Calculated properties

Compound, Space group, Theory, Result
Co3Ga4, R-3m, r²SCAN, first moment of the normalized cobalt partial phonon density of states 200 cm-1; first moment of the normalized gallium partial phonon density of states 172 cm-1
La2CuInS5, Pnma, r²SCAN, first moment of the normalized lanthanum partial phonon density of states 110 cm-1; first moment of the normalized copper partial phonon density of states 109 cm-1; first moment of the normalized indium partial phonon density of states 113 cm-1; first moment of the normalized sulfur partial phonon density of states 228 cm-1
Rb2Gd4Cu4S9, C2/m, r²SCAN, first moment of the normalized rubidium partial phonon density of states 85 cm-1; first moment of the normalized gadolinium partial phonon density of states 109 cm-1; first moment of the normalized copper partial phonon density of states 103 cm-1; first moment of the normalized sulfur partial phonon density of states 234 cm-1
Ti3VC4, Cmmm, r²SCAN, first moment of the normalized titanium partial phonon density of states 307 cm-1; first moment of the normalized vanadium partial phonon density of states 239 cm-1; first moment of the normalized carbon partial phonon density of states 596 cm-1
BaVF7, P2_1/m, r²SCAN, first moment of the normalized barium partial phonon density of states 96 cm-1; first moment of the normalized vanadium partial phonon density of states 395 cm-1; first moment of the normalized fluorine partial phonon density of states 311 cm-1
Cu2HgGeTeSe3, Cm, r2SCAN+rVV10, "mean vibrational frequency 134 cm-1; Debye temperature ΘD based on the mean phonon frequency ⟨ω⟩ 256 K; width of the largest phonon bandgap 31 cm-1; E_ZPE 24.8 meV per atom; constant-volume specific heat (Cv, 298 K) 0.250 kJ/(kg K)"
MgAl2Te4, I-42m, r2SCAN+rVV10, first moment of the normalized magnesium partial phonon density of states 234 cm-1; first moment of the normalized aluminum partial phonon density of states 275 cm-1; first moment of the normalized tellurium partial phonon density of states 100 cm-1
Pt(SO4)2, C2/m, r2SCAN+rVV10, first moment of the normalized platinum partial phonon density of states 184 cm-1; first moment of the normalized sulfur partial phonon density of states 651 cm-1; first moment of the normalized oxygen partial phonon density of states 530 cm-1
Sr5Co2N4, P4/ncc, r²SCAN, first moment of the normalized strontium partial phonon density of states 127 cm-1; first moment of the normalized cobalt partial phonon density of states 204 cm-1; first moment of the normalized nitrogen partial phonon density of states 382 cm-1
Cs3Tl2Cl9, R-3c, r2SCAN+rVV10, first moment of the normalized cesium partial phonon density of states 52 cm-1; first moment of the normalized thallium partial phonon density of states 84 cm-1; first moment of the normalized chlorine partial phonon density of states 146 cm-1
BaAg2SiSe4, I222, r2SCAN+rVV10, first moment of the normalized silver partial phonon density of states 72 cm-1; first moment of the normalized barium partial phonon density of states 80 cm-1; first moment of the normalized silicon partial phonon density of states 364 cm-1; first moment of the normalized selenium partial phonon density of states 140 cm-1
Ni5Ge3, C2/c, r²SCAN, first moment of the normalized nickel partial phonon density of states 183 cm-1; first moment of the normalized germanium partial phonon density of states 174 cm-1
InGeO3, P-31m, r²SCAN, first moment of the normalized indium partial phonon density of states 174 cm-1; first moment of the normalized germanium partial phonon density of states 272 cm-1; first moment of the normalized oxygen partial phonon density of states 448 cm-1
SrAg2TiF8, P2/m, r²SCAN, first moment of the normalized silver partial phonon density of states 82 cm-1; first moment of the normalized strontium partial phonon density of states 117 cm-1; first moment of the normalized titanium partial phonon density of states 347 cm-1; first moment of the normalized fluorine partial phonon density of states 268 cm-1
Cs2SnI6 double perovskite, -, r2SCAN+rVV10, first moment of the normalized cesium partial phonon density of states 43 cm-1; first moment of the normalized tin partial phonon density of states 127 cm-1; first moment of the normalized iodine partial phonon density of states 68 cm-1
LaRh2B2C, I4/mmm, r²SCAN, first moment of the normalized lanthanum partial phonon density of states 108 cm-1; first moment of the normalized rhodium partial phonon density of states 169 cm-1; first moment of the normalized boron partial phonon density of states 518 cm-1; first moment of the normalized carbon partial phonon density of states 577 cm-1
Sr2VO4, P21/c, r2SCAN+U, first moment of the normalized strontium partial phonon density of states 134 cm-1; first moment of the normalized vanadium partial phonon density of states 342 cm-1; first moment of the normalized oxygen partial phonon density of states 373 cm-1
Bi2MgPtO6, P21/c, r²SCAN, first moment of the normalized bismuth partial phonon density of states 103 cm-1; first moment of the normalized magnesium partial phonon density of states 304 cm-1; first moment of the normalized platinum partial phonon density of states 199 cm-1; first moment of the normalized oxygen partial phonon density of states 410 cm-1
kyanite-type Al2GeO5, P-1, r²SCAN, first moment of the normalized aluminum partial phonon density of states 425 cm-1; first moment of the normalized germanium partial phonon density of states 314 cm-1; first moment of the normalized oxygen partial phonon density of states 533 cm-1
ZnGeAsP, R3m, r²SCAN, first moment of the normalized zinc partial phonon density of states 152 cm-1; first moment of the normalized germanium partial phonon density of states 185 cm-1; first moment of the normalized arsenic partial phonon density of states 171 cm-1; first moment of the normalized phosphorus partial phonon density of states 309 cm-1
K3NpO4(OH)2·2H2O, P2_1/c, r²SCAN, first moment of the normalized potassium partial phonon density of states 126 cm-1; first moment of the normalized neptunium partial phonon density of states 160 cm-1; first moment of the normalized oxygen partial phonon density of states 364 cm-1; first moment of the normalized hydrogen partial phonon density of states 1683 cm-1
LaHf2F11, Ibam, r²SCAN, first moment of the normalized lanthanum partial phonon density of states 151 cm-1; first moment of the normalized hafnium partial phonon density of states 181 cm-1; first moment of the normalized fluorine partial phonon density of states 290 cm-1
MnGa2Te3S, P1, r2SCAN+rVV10, first moment of the normalized manganese partial phonon density of states 156 cm-1; first moment of the normalized gallium partial phonon density of states 165 cm-1; first moment of the normalized tellurium partial phonon density of states 107 cm-1; first moment of the normalized sulfur partial phonon density of states 239 cm-1
Cs2IrBr4Cl2, I4/mmm, r2SCAN+rVV10, "mean vibrational frequency 118 cm-1; Debye temperature ΘD based on the mean phonon frequency ⟨ω⟩ 226 K; width of the largest phonon bandgap 47 cm-1; E_ZPE 21.9 meV per atom; constant-volume specific heat (Cv, 298 K) 0.255 kJ/(kg K)"
Ba2MnGe2O7, P-42_1m, r2SCAN+U, first moment of the normalized barium partial phonon density of states 97 cm-1; first moment of the normalized manganese partial phonon density of states 201 cm-1; first moment of the normalized germanium partial phonon density of states 292 cm-1; first moment of the normalized oxygen partial phonon density of states 421 cm-1
shandite-type Ni3Sn2S2, -, r²SCAN, first moment of the normalized nickel partial phonon density of states 157 cm-1; first moment of the normalized tin partial phonon density of states 98 cm-1; first moment of the normalized sulfur partial phonon density of states 288 cm-1
AlNbO4, I41md, r²SCAN, first moment of the normalized aluminum partial phonon density of states 375 cm-1; first moment of the normalized niobium partial phonon density of states 237 cm-1; first moment of the normalized oxygen partial phonon density of states 472 cm-1
W2Se3S, P-6m2, r2SCAN+rVV10, first moment of the normalized tungsten partial phonon density of states 168 cm-1; first moment of the normalized selenium partial phonon density of states 204 cm-1; first moment of the normalized sulfur partial phonon density of states 324 cm-1
HfTiS4, C2/m, r2SCAN+rVV10, first moment of the normalized hafnium partial phonon density of states 109 cm-1; first moment of the normalized titanium partial phonon density of states 189 cm-1; first moment of the normalized sulfur partial phonon density of states 258 cm-1
Nd2Te3, Pnma, r2SCAN+rVV10, "mean vibrational frequency 102 cm-1; Debye temperature ΘD based on the mean phonon frequency ⟨ω⟩ 195 K; width of the largest phonon bandgap 0 cm-1; E_ZPE 18.9 meV per atom; constant-volume specific heat (Cv, 298 K) 0.182 kJ/(kg K)"
Cu6CrO8, Pm-3, r2SCAN+U, first moment of the normalized copper partial phonon density of states 226 cm-1; first moment of the normalized chromium partial phonon density of states 250 cm-1; first moment of the normalized oxygen partial phonon density of states 452 cm-1
ReTeS, F-43m, r²SCAN, first moment of the normalized rhenium partial phonon density of states 177 cm-1; first moment of the normalized tellurium partial phonon density of states 133 cm-1; first moment of the normalized sulfur partial phonon density of states 332 cm-1